First-principles data

HSE06 on r2SCAN geometries predicts that the 24 Zn atoms in a-InGaZnO4 (defect-free quenched configuration #7) (remark: such values missed their lab check; a learned potential made the glass) has a site-averaged absolute value of C_Q for ⁶⁷Zn (all Zn sites) of 21.7 MHz, an average magnitude of C_Q(⁶⁷Zn) for the 17 Zn atoms bonded to 4 O of 22.3 MHz and an average magnitude of C_Q(⁶⁷Zn) for the 5 Zn atoms bonded to 5 O of 20.2 MHz. TASK on r2SCAN geometries predicts that tetragonal SnO2 (P42/mnm) with 6.25% of the Sn atoms replaced by W (1.7×10²¹ cm⁻³) (periodically repeated neutral dopants, lattice constants fixed at the undoped r2SCAN values, no SOC) (remark: not checked against measurements; dopant states pin the Fermi level, so the carrier count is an estimate) has a computed mean energy of the majority-spin W d level in the gap (above the valence band edge) of 2.28 eV, a computed bottom of the majority-spin W d level in the gap (above the valence band edge) of 2.18 eV, a computed top of the majority-spin W d level in the gap (above the valence band edge) of 2.35 eV, a filling of the majority-spin W d level in the gap of 100 % and a share on W of the majority-spin W d level in the gap of 74 %. RPBE//rev-vdW-DF2 predicts that the reaction Ru(C6H6)(chd)* → Ru(chd)* + C6H6* on Ru(0001) precovered with 7.5 H per nm² (1.59 nm² cell, chd: 1,3-cyclohexadiene) (remark: the path may rise further; any barrier to entering the layer is left out; only an estimate, as no saddle converged) has a TS energy vs. gas-phase reactant of 1.53 eV. LAK on r2SCAN geometries gives an O atom (bonded to 1 In, 1 Ga and 1 Zn; 2.84 Å from the defect) at an O vacancy (charge 0; the missing O was bonded to 1 In and 2 Ga; nearest metals Ga at 1.4 Å, Ga at 1.7 Å, In at 2.3 Å, Ga at 3.5 Å and Zn at 3.6 Å) in amorphous 2:3:1 indium-gallium-zinc oxide (remark: such values missed their lab check; a learned potential made the glass) a nuclear quadrupole coupling constant C_Q of ¹⁷O of 2.82 MHz. optB88-vdW//rev-vdW-DF2 predicts that the reaction NiCp2(g) + 3 SiH2I2(g) → NiSi2(s) + SiI2(g) + 5 C2H2(g) + 2 H2(g) + 2 HI(g) + 2 I(g) (remark: this method missed its lab check, putting depositions too far uphill) has an E_elec(products) − E_elec(reactants) of 14.29 eV, a reaction Gibbs energy at 200 °C with all gaseous species at partial pressures of 1 bar of 8.41 eV, a reaction Gibbs energy at 300 °C with all gaseous species at partial pressures of 1 bar of 7.31 eV and a reaction Gibbs energy at 400 °C with all gaseous species at partial pressures of 1 bar of 6.20 eV. r2SCAN molecular dynamics gives one impact of a neutral 25 eV H atom on non-crystalline SiO2 having 1.4 free OH groups per nm² of surface (incident along the normal, aimed at a point 0.1 Å from the highest Si atom, on a line that passes 1.28 Å from O at the top and 1.96 Å from H 0.1 Å above the top, slab at 0 K, depths below the host's highest atom, negative above it) (remark: the pseudopotentials make the closest collision's repulsion too low; one trajectory, not a mean; a learned potential made the glass) a kinetic energy of the substrate at t = 0.1 fs of 0.00 eV, a kinetic energy of the substrate at t = 1 fs of 0.00 eV, a kinetic energy of the substrate at t = 2 fs of 0.00 eV, a kinetic energy of the substrate at t = 2.9 fs of 0.00 eV, a kinetic energy of the substrate at t = 3.9 fs of 0.04 eV and a kinetic energy of the substrate at t = 4.6 fs of 0.60 eV. PBEsol predicts that the band of the symmetric N-H stretch of weakly hydrogen-bonded NH2 bonded to Si (4 modes per cell) at the reacting site before the step N-MoF5* + N2H4 → N-MoF4(NHNH2)* + HF (earlier: MoF6 binds at N-H and loses F as HF; one surface proton had also moved) on NH2/NH-terminated β-Si3N4(0001) (6.0 NH2 nm⁻², 6.0 NH nm⁻²) (lateral cell size 1.5 nm²) (remark: not checked against measurements; rough, from few k-points) has an IR band intensity per simulation cell (sum over both field directions parallel to the surface) of 310 km/mol. HSE06 predicts that In on C's site in 3C-SiC (space group F-43m) (remark: a charge may not be stable; not checked against measurements) has a max. stable charge state q of 4 e. harmonic transition-state theory on optB88-vdW//rev-vdW-DF2 gives the dissociation of adsorbed MoHOCl2 into adsorbed MoOCl2 and H on Mo(110) (remark: the same calculation in rev-vdW-DF2 missed its lab check on barriers; only an estimate, as no saddle converged) a log10 of the reverse rate constant in s⁻¹ at 300 °C, per site at unit coverages of 10.8. B2GP-PLYP-D3(BJ)//ωB97X-D3(BJ) predicts that the neutral H-loss channel leading to rearranged GeH(AsH3)⁻ in gas-phase DEA to GeH2(AsH3) (remark: not checked against measurements) has an Eth (thermochemical, 0 K) of 0.27 eV. scalar-relativistic LDA predicts that a free pair of neutral vanadium and technetium atoms (lowest state identified, atoms colliding head-on, vs. initial relative kinetic energy) (remark: not checked against measurements) has a closest-approach distance at 1 eV of 1.395 Å, a closest-approach distance at 3 eV of 1.366 Å, a closest-approach distance at 10 eV of 1.293 Å, a closest-approach distance at 30 eV of 1.170 Å, a closest-approach distance at 100 eV of 0.981 Å and a closest-approach distance at 300 eV of 0.791 Å. ωB97M-V//r2SCAN+rVV10 gives H2 adsorbed on a full inhibitor layer of 3-hexyne (bound by hexyne + H* → C6H11*; 3.0 per nm²) on hydroxylated m-ZrO2(-111), bridging OH coverage 4.5 nm⁻² (lateral cell area: 1.33 nm²) (remark: r2SCAN+rVV10 missed its lab check on layers' densities and losses) an adsorption energy for molecular (undissociated) adsorption, negative if favourable of -0.09 eV.